Fr2Se2S (Cmc2_1, orthorhombic); PBEsol (remark: doubtful: the cell and its end members may not have kept one structure); ΔE_mix vs. Cmc21 Fr2Se3 and Cmc21 Fr2S3: 28.31 meV per atom